| formula | system | method | remark | Bader atomic charge q(Hf) in the electronic ground state [e] | QTAIM charge of Hf in the presence of the core hole, including the hole's charge [e] |
|---|---|---|---|---|---|
| hydroxyl-covered monoclinic HfO2(-111) with OH densities of 2.3 nm⁻² (terminal) and 2.3 nm⁻² (bridging) | surface Hf atom (bonded to 6 O, and to Cl of the adsorbate; 1.6 Å below the adsorbate-free surface's top heavy atom; one of 2 alike) beside intact adsorbed NbCl5, adsorbed at an areal density of 0.76/nm² | r2SCAN on r2SCAN+rVV10 geometries | a bond of the surface opens | 2.64 | 2.77 |